DFT results

Calculations on the triclinic Gd5O24Y11(-311) surface [P1, triclinic] (outermost layer 3 O, subsurface 3 O, 3 O, 3 O and Gd3Y3, from the bulk band edges) with hybrid DFT (HSE06) yield a CBM depth below vacuum of 1.29 eV.
Calculations on N in an interstitial position in elemental silicon-I (defect formation energy minimized over growth conditions) with r²SCAN with HSE06 band edges yield an energy of defect formation with the Fermi level at the gap centre of 3.30 eV.
With r²SCAN with HSE06 band edges, we obtain for a P atom occupying a Si lattice site in tetragonal BeCu2Se4Si [I-42m, tetragonal] an unpaired electron number in the q = +1 state of 0.00, an unpaired electron number in the q = 0 state of 1 and an unpaired electron number in the q = -1 state of 0.00.
Calculations on a C atom occupying a N lattice site in orthorhombic InMg2N4P [Pmn21, orthorhombic] (position 2a, x/a = 0, y/b = 0.39, z/c = 0.08) with r²SCAN with HSE06 band edges yield a zero-phonon line (ZPL) for hole capture at q = -1 of 1.99 eV, a reorganization energy for hole capture by the q = -1 defect of 0.63 eV, a mean phonon energy of the q → q + 1 hole-capture transition with q = -1 of 67 meV, a lower bound to the Huang-Rhys S factor for hole capture at a centre in charge state -1 of 9.5, a classical barrier height Eb for nonradiative h⁺ capture at q = -1 of 0.73 eV and a peak emission energy Eem for hole capture at charge -1 (if radiative) of 1.36 eV.
Calculations on the orthorhombic GaMg2N4V(100) surface [Pmn21, orthorhombic] (outermost layer a half-occupied layer of Mg2N2, subsurface GaVN2, Mg2N2 and GaVN2, from the bulk band edges) with hybrid DFT (HSE06) yield an IP of 5.29 eV.
With r²SCAN with HSE06 band edges, we obtain for a Nd atom occupying an Ag lattice site in tetragonal AgKO [I4/mmm, tetragonal] (defect formation energy minimized over growth conditions) (remark: further charges may be stable) a ΔEf(q = +2) with the Fermi energy at the VBM of 1.86 eV, a ΔEf(q = +1) with the Fermi energy at the VBM of 3.44 eV and a ΔEf(q = 0) with the Fermi energy at the VBM of 5.79 eV.
With r²SCAN+U+rVV10, we obtain for a (100) slab of monoclinic vanadium(IV) fluoride (VF4) [P21/c, monoclinic] (outermost layer F, subsurface F and V, from the bulk band edges) a CBM depth below vacuum of 6.88 eV.
With DFT (r2SCAN), we obtain for CeNiAs [P-6m2] a cell volume per atom of 19.5 Å³ per atom.
With hybrid DFT (HSE06), we obtain for F on S's site in GaS [P-6m2] (site 2i at 2/3 1/3 0.15) a (+/0) defect level above the top of the valence band of 1.28 eV, a donor ionization energy (+/0) of 1.12 eV, an acceptor ionization energy (0/−) of 1.41 eV and a (0/−) defect level below the bottom of the conduction band of 0.99 eV.
Calculations on the trigonal AlF6InMg(2-1-14) surface [P312, trigonal] (outermost layer AlF6InMg, subsurface AlF6InMg) with DFT (r2SCAN) yield an outward relaxation of surface Al atoms relative to the slab center of -0.47 Å, an outward relaxation of surface Mg atoms relative to the slab center of -0.54 Å and an outward relaxation of surface In atoms relative to the slab center of -0.32 Å.
With r²SCAN+rVV10, we obtain for Ce2NI3 [C2/m] an energy per unit area required to peel a layer from the bulk of 14.5 meV Å⁻², an energy of exfoliation of 54 meV/atom, an ionization potential (IP) of the isolated layer of 4.47 eV and a monolayer electron affinity of 4.24 eV.
With r²SCAN+rVV10 with HSE06 band edges, we obtain for a S-site vacancy in rhombohedral P2S6Te [R3, rhombohedral] (9b (0, 0.68, 0.14)) (remark: From another starting structure this defect rearranged the whole cell, so a lower form exists, its energies are upper limits, and its levels may be wrong) a (2+/0) defect level above the top of the valence band of 0.25 eV, a (2+/0) defect level below the bottom of the conduction band of 1.75 eV, an acceptor ionization energy (0/−) of 0.96 eV, a (0/−) defect level below the bottom of the conduction band of 1.04 eV, a (−/2−) defect level above the top of the valence band of 0.98 eV and a (−/2−) defect level below the bottom of the conduction band of 1.01 eV.